Calculated properties

BaPdO3(100) surface [C2/m, no. 12], 14.6 Å film | r2SCAN+rVV10 | surface energy: 0.7 J/m2
InGa6P7 [Imm2], neutral P vacancy (site 3 of 4), 28-atom cell | HSE06 | calculated widest gap near the Fermi level: 0.413 eV | calculated gap between filled and empty levels: 0.000 eV
CaYAgS3(100) surface [P21/m, no. 11], 14.6 Å film | PBEsol | surface energy: 0.9 J/m2
ordered In0.875Ga0.125Se [P3m1, no. 156], neutral V_Se (site 8 of 8), 48-atom cell, from the pure elements | SCAN+rVV10 (remark: doubtful: it includes the strain energy of another functional's geometry) | formation energy: 2.4 eV
Rb3NbSe3Te [R3m, no. 160], neutral Te_Se, 32-atom cell, from the pure elements | HSE06 | formation energy: 0.7 eV
CaSn2Bi2 [R-3m, no. 166] | SOGGA | density of states within about 0.2 eV of the Fermi level: 0.115 states/eV per atom
TlHgInBrCl5 [P1, no. 1] | PBEsol | static dielectric constant: 12
Zr2SnS6 [P-3m1, no. 164] | DD-RSH-CAM | calculated widest gap near the Fermi level: 2.074 eV | calculated gap between filled and empty levels: 2.074 eV
ScGa2AlN4 [Amm2], neutral Ga-on-Al antisite, 32-atom cell, from the pure elements | MACE-MPA-0+D3(BJ) (machine-learned potential) | formation energy: 1.8 eV
Ag2Cr3TaS8 [R-3m, no. 166], neutral Cr_Ag, 28-atom cell | PBEsol (remark: doubtful: the moment doesn't fit the electron count, so bands are partly filled on this k-mesh) | density of states within about 0.4 eV of the Fermi level: 0.330 states/eV per atom | spin polarisation near the Fermi level: 23.77 % | net spin moment of the cell: 19.9 μB | largest spin moment on one atom: 3.069 μB
Mg2IrSi2 [P4/mbm], (100) surface, 12.4 Å film | MS1 (remark: doubtful: it includes the strain energy of another functional's geometry) | surface energy: 1.7 J/m2
Sr2Ir(110) surface [Fm-3m, no. 225], 12.6 Å film | r2SCAN | surface energy: 0.7 J/m2
V3Ru2Fe2(0001) surface [R-3m, no. 166], 17.7 Å film | MVS (remark: doubtful) | density of states within about 0.2 eV of the Fermi level: 0.819 states/eV per atom | spin polarisation near the Fermi level: -3.14 % | largest spin moment on one atom: 2.916 μB
SrPd2GaSi [P4/nmm, no. 129], Sb_Si, 1 in 8 | HSE06 | density of states within about 0.4 eV of the Fermi level: 0.459 states/eV per atom
Sr6Hf6HO17 [I422, no. 97] | HISS | largest spin moment on one atom: 0.067 μB
ScAlV2O8 [I-4m2, no. 119] | HSE06 | formation energy: -2.7 eV/atom
VPt2SSe5 [Cm, no. 8], nanosheet, 2 layers | r2SCAN+D3(BJ) | cleavage energy: 0.4 J/m2
ZrIn6 [Fm-3m, no. 225], Ag_In, 1 in 24 | PBEsol | substitution energy: -0.3 eV
chalcopyrite zinc tin phosphide, Co_Zn, 12.5% Co | r2SCAN | net spin moment of the cell: 2.993 μB | largest spin moment on one atom: 2.153 μB
HfZr2NbZn8 [Cm, no. 8], neutral Zn_Zr (next to 1 Hf, 12 Zn and 3 Zr), 36-atom cell | r2SCAN | mean outward shift of the defect site's first shell of neighbours: -0.001 Å | largest shift of a host atom: 0.149 Å
Ba2La2Si3Ge [Cm, no. 8] | HSE06 | calculated band gap: 0.0 eV
Ti2Ni2Cu2InAl [P-4m2, no. 115], neutral V_Ti (8-fold site), 32-atom cell, from the pure elements | LDA (remark: doubtful: it includes the strain energy of another functional's geometry) | formation energy: 2.3 eV
Ga3AlSeTe5(010) surface [Cm, no. 8], 8.3 Å film | HSE06 | mean distance to the nearest neighbour: 2.502 Å | distance between the film's outermost nuclei: 7.772 Å | shortest distance between two atoms: 2.332 Å
In2Te(100) surface [Cmcm, no. 63], 6.5 Å film | r2SCAN+SOC (remark: doubtful: it includes the strain energy of another functional's geometry) | surface energy: 0.3 J/m2